r2SCAN+U run on W2Fe2Sr3O12 (space group R3, #146) finished: calculated smallest direct gap = 2.28 eV
HSE06 run on Y3BiSe6 (space group P21/m) finished: calculated smallest direct gap = 1.68 eV
PBE0 run on AgRbF4 (space group P4_2/m, #84) finished: calculated smallest direct gap = 5.19 eV, crystal density = 2.55 g/cm³, energy above the convex hull of competing phases = 50 meV atom⁻¹
PBE run on EuBaCs2I6 (space group P3, #143) finished: calculated smallest direct gap = 1.23 eV
r2SCAN+U run on V2MnO7 (space group P2_1/c, #14) finished: calculated smallest direct gap = 2.16 eV
r2SCAN0 run on B2O3-II finished: calculated smallest direct gap = 12.24 eV, crystal density = 3.16 g/cm³, energy above the convex hull of competing phases = -1966 meV atom⁻¹ [experiment: density = 3.11 g/cm³ (B2O3-II)]
PBE run on NH4Cl (space group R3m, #160) finished: calculated smallest direct gap = 4.96 eV
HSE06 run on Sn2HfO6 (space group Pnnm, #58) finished: calculated smallest direct gap = 3.70 eV
HSE06 run on Tl2SeO3 (space group P-3m1, #164) finished: calculated smallest direct gap = 3.39 eV
r2SCAN+D4 run on MoO2(OH)2·H2O (space group C2) finished: calculated smallest direct gap = 3.97 eV
HSE06 run on Ag2K5Se2Cl3 (space group R-3m, #166) finished: calculated smallest direct gap = 1.58 eV
HSE06 run on BeNa4P2 (space group R-3m, #166) finished: calculated smallest direct gap = 1.80 eV
r2SCAN run on CuV2O6 (space group P-1) finished: calculated smallest direct gap = 1.72 eV
HSE06 run on BaGeN2 (space group Cmce, #64) finished: calculated smallest direct gap = 3.47 eV
HSE06 run on YbCsI3 (space group Pnma, #62) finished: calculated smallest direct gap = 3.43 eV
HSE06 run on Pb2CaTeO6 (space group P2_1/c, #14) finished: calculated smallest direct gap = 4.17 eV